Calculated properties

Ba₂Zn₂SiGe (P6̄m2), on the lattice of Ba2Zn2SiSn
functional: LDA
N(E) within ~0.2 eV of E_F: 0.268 states/eV per atom

TaW₂ (Fd3̄m), on the lattice of TaV2
functional: PBEsol
N(E) within ~0.2 eV of E_F: 0.925 states/eV per atom
Drude ħω_p (rms average over x, y and z): 4.207 eV
⟨ρλ⟩ (orientational average): 8.682 10⁻¹⁶ Ω m²